{"compound": "SrInAlSe4", "space_group": "P4/nbm", "method": "r²SCAN+rVV10", "hole mass in the lightest direction [mₑ]": 0.80, "hole mass in the heaviest direction [mₑ]": 1.64, "distance from the holes' edge to the other spin's [eV]": 0.00, "holes' distance to the next band at their edge [eV]": 0.32}
{"compound": "tetragonal Al1 Ba1 Ga1 Se4", "space_group": "P4/nbm, no. 125", "method": "r²SCAN+rVV10", "hole mass in the lightest direction [mₑ]": 0.99, "hole mass in the heaviest direction [mₑ]": 1.20, "distance from the holes' edge to the other spin's [eV]": 0.00, "holes' distance to the next band at their edge [eV]": 0.00}
{"compound": "tetragonal Cd3 Se4 Zn1", "space_group": "I-42m, no. 121", "method": "r²SCAN+rVV10", "hole mass in the lightest direction [mₑ]": 0.71, "hole mass in the heaviest direction [mₑ]": 0.75, "distance from the holes' edge to the other spin's [eV]": 0.00, "holes' distance to the next band at their edge [eV]": 0.00}